DFT results

HSE06 gives an added F atom (bonded to 1 N at 1.43 Å; 3.6 Å into the amorphous Si4O5N2 from the interface) at an N dangling bond (backed by two Si) with added F (charge 0; 3.7 Å into the amorphous Si4O5N2 from the interface) in a stack of Si4O5N2-covered Si(001) (remark: one small model of the interface) a q_F (IAO, ground state) of -0.24 e.